{"formula": "low-density amorphous InGaZnO4 (5.53 g/cm³)", "case": "O atom (neighbours Ga at 1.84 Å (which has 4 O), Ga at 1.86 Å (4 O), Zn at 2.22 Å (5 O)), defect-free, melt-quenched sample 1, broadened by 1 eV, energy scale aligned to the experimental peak of ZnO", "xc": "r2SCAN with a full core hole", "remark": "not checked against measurements; a learned potential made the glass", "O K-edge XANES peak height (absolute cross section, peak 1 of 3) [Mb]": 1.28, "σ_peak (O K-edge, 2nd of 3 peaks) [Mb]": 0.60, "O K-edge absorption cross section at the 3rd of 3 peaks [Mb]": 0.36}